First-principles data

Formula & Space group & Case & Functional & Remark & Result \\
\hline
Be$_{7}$C$_{2}$N$_{2}$ & P$\bar{4}$m2, tetragonal & - & HSE & - & heat of formation -0.60 eV atom⁻¹ \\
Gd$_{2}$CoIrB$_{4}$ & P2$_{1}$/m, monoclinic & temperature: 300 & r2SCAN+rVV10 & without scattering by spins & lattice contribution to the thermal conductivity at room temperature, maximized over direction (Boltzmann equation, r2SCAN functional) 19.50 W m-1 K-1; direction-averaged phonon thermal conductivity of the isotopically pure crystal at room temperature from the Boltzmann transport equation with r2SCAN 18.22 W m-1 K-1; r2SCAN phonon thermal conductivity in the a direction at room temperature from Boltzmann transport theory 14.70 W m-1 K-1; lattice thermal conductivity along the b axis at room temperature (BTE, r2SCAN) 19.50 W m-1 K-1; c-axis phonon thermal conductivity κ$_{ph}$ at room temperature (Boltzmann transport equation, r²SCAN meta-GGA) 17.36 W m-1 K-1 \\